rhombohedral Ge2BiSbTe5 (space group R3m, #160)
functional: r2SCAN+rVV10
lattice parameter along the a axis: 4.234 Å
unit-cell parameter c: 54.06 Å

HfSn2, slab model of the (0001) surface, about 13 Å thick, with In for the outermost Sn
functional: PBEsol
average DOS within approximately ±0.2 eV of the Fermi level: 0.622 states/eV per atom

orthorhombic BaZn2As2 (space group Pnma, #62), (010) surface plane, 8.4 Å film
functional: revPBE+D3(BJ)
calculated direct gap Eg,dir: 0.841 eV

rhombohedral Sb2SeTe2 (space group R3m, #160), nanosheet, 2 layers
functional: LDA
remark: doubtful
electron affinity: 5.21 eV

orthorhombic TiMo2TaS8 (space group Pmm2, #25)
functional: rev-vdW-DF2
average DOS within approximately ±0.4 eV of the Fermi level: 0.499 states/eV per atom

rhombohedral InGaNSb (space group R3m, #160), (11-20) surface plane, 7.7 Å film
functional: PBE
electron affinity: 4.32 eV

orthorhombic SiC (space group Imm2, #44), neutral Va_C, under -3% of biaxial strain in the (110) plane, 32-atom cell
functional: PBEsol
average outward breathing displacement of the defect's nearest neighbours: -0.058 Å
maximum host-atom displacement: 0.139 Å

2H-MoTe2 (space group P63/mmc, #194), nanosheet, 1 layer
functional: GLLB-SC
harmonic mean of the directional hole effective masses: 0.663 mₑ

monoclinic ordered Bi2S1.5Te1.5 (space group C2/m, #12), nanosheet, 1 layer
functional: LDA
ionisation energy: 5.71 eV

fcc Ru, (111) surface plane, 4.4 Å film
functional: LDA
electron work function: 5.38 eV
lab value: Ru (P63/mmc): work function = 4.8 eV (polycrystal, preferred literature value)

monoclinic ordered Mg5Al1.5In0.5 (space group Cm, #8)
functional: PET-MAD-S 1.6 (machine-learned potential)
remark: doubtful
excess enthalpy over a mechanical mixture of C2/m Mg5In2 and C2/m Mg5Al2: 0.802 meV/atom

tetragonal LiF (space group I4/mmm, #139), neutral Va_F, under +0.5% of biaxial strain in the (001) plane, 32-atom cell, F-rich
functional: SevenNet-0+D3(BJ) (machine-learned potential)
defect formation enthalpy ΔHf: 5.94 eV